r2SCAN+rVV10 run on Zn4Te3S (No. 121) finished: net magnetic moment μ = 0.00 μB per atom
HSEsol run on vacancy-ordered double perovskite Rb2SnBr6 finished: net magnetic moment μ = 0.00 μB per atom
PBE run on CsAu (No. 194) finished: net magnetic moment μ = 0.00 μB per atom
LDA run on MnNiP (No. 189) finished: net magnetic moment μ = 0.00 μB per atom